{"formula": "KBaAmO4", "sg": "I4mm", "xc": "r2SCAN meta-GGA", "mean electron effective mass [electron masses]": 6.50}
{"formula": "YMg2Ni", "sg": "No. 63", "xc": "r2SCAN meta-GGA", "elastic constant (C11) [GPa]": 82.6, "elastic constant (C12) [GPa]": 53.6, "elastic constant (C13) [GPa]": 54.3, "elastic constant (C22) [GPa]": 94.4, "elastic constant (C23) [GPa]": 33.4, "elastic constant (C33) [GPa]": 90.0}